Simulation summary

Crystal, Symmetry, Case, Method, Remark, Surface energy σ [J m-2]
CoNiSi2(010) surface, Pmc21, 11.5 Å film, GGA-PBE, doubtful: it includes the strain energy of another functional's geometry, 3.11